First-principles data

PW91 gives FeMnNi2 (Pmmm) (with the lattice vectors of MnFePt2) an electronic density of states near the Fermi level (within about 0.4 eV) of 0.938 states/eV per atom and a maximum local spin moment of 4.005 μB.
DFT-HSE06 predicts that O3RuSr (Imma) has a calculated Eg of 0.0 eV. In experiments on O3RuSr (Pnma), the band gap is 0 eV (a metal, no gap).
DFT-PBE gives rocksalt BaO a calculated lowest direct bandgap of 2.029 eV. Experiment gives it a smallest direct gap of 3.98 eV (NaCl type, single crystal, 2 K, direct gap at X point).
Stillinger-Weber (force field) predicts that CdHgSeTe (R3m) has a mean atomic volume of 31 Å³ per atom.